Calculated properties

We ran DFT (r2SCAN) on silver bismuth tungstate (I-4, No. 82) and found that its 4d orbital population per Ag atom (occupied states) is 9.9, its DOS-weighted average of E − E_VBM over occupied Ag 4d states is -0.65 eV, its 6s orbital population per Bi atom (occupied states) is 1.8, its DOS-weighted average of E − E_VBM over occupied Bi 6s states is -8.68 eV, its 6p orbital population per Bi atom (occupied states) is 1.1 and its DOS-weighted average of E − E_VBM over occupied Bi 6p states is -5.03 eV.
We ran DFT (r2SCAN) on VFe₃Si₄ (vanadium iron silicide) (R3, No. 146) and found that its 3d orbital population per V atom (occupied states) is 4.2, its barycentre of the filled part of the V 3d band referenced to the Fermi energy is -2.09 eV, its 3d orbital population per Fe atom (occupied states) is 7.0, its barycentre of the filled part of the Fe 3d band referenced to the Fermi energy is -2.37 eV, its 3p orbital population per Si atom (occupied states) is 2.9 and its barycentre of the filled part of the Si 3p band referenced to the Fermi energy is -4.73 eV.
We ran DFT (r2SCAN) on Sr₂Pd₄GaSb₃ (strontium palladium gallium antimonide) (P-4m2, No. 115) and found that its 5s orbital population per Sb atom (occupied states) is 1.6, its barycentre of the filled part of the Sb 5s band referenced to the Fermi energy is -9.84 eV, its 5p orbital population per Sb atom (occupied states) is 3.7 and its barycentre of the filled part of the Sb 5p band referenced to the Fermi energy is -3.27 eV.
When Li₆Sn₄O₁₁ (lithium tin oxide) (P-1, No. 2) is calculated with DFT (r2SCAN), the 5s orbital population per Sn atom (occupied states) is 0.6, the DOS-weighted average of E − E_VBM over occupied Sn 5s states is -6.00 eV, the 5p orbital population per Sn atom (occupied states) is 0.9, the DOS-weighted average of E − E_VBM over occupied Sn 5p states is -3.46 eV, the 2p orbital population per O atom (occupied states) is 5.1 and the DOS-weighted average of E − E_VBM over occupied O 2p states is -1.86 eV.